## Fr$_2$NaAlAs$_2$ (space group Ibam, orthorhombic)
r²SCAN+rVV10 results
calculated electronic band gap: 1.35 eV

## Ce$_2$GeAt$_2$ (space group P$\bar{3}$m1, trigonal)
DFT-HSE06 results
calculated electronic band gap: 0.67 eV

## LaRhZn (space group Pnma)
DFT-r2SCAN results
calculated electronic band gap: 0.00 eV

## Tl$_2$HgCl$_2$ (space group Cmcm, orthorhombic)
DFT-HSE06 results
calculated electronic band gap: 1.39 eV

## Tl$_2$HgCl$_4$ (space group Pbam, orthorhombic)
DFT-HSE06 results
calculated electronic band gap: 3.36 eV

## Ca$_2$MnIr$_3$Ga$_4$ (space group P$\bar{4}$m2, tetragonal)
DFT-r2SCAN results
calculated electronic band gap: 0.00 eV

## Li$_3$CmBi$_2$ (space group P$\bar{3}$m1, trigonal)
DFT-r2SCAN results
calculated electronic band gap: 0.00 eV

## Na$_3$PtSc$_3$O$_8$ (space group R$\bar{3}$m, rhombohedral)
DFT-HSE06 results
calculated electronic band gap: 3.81 eV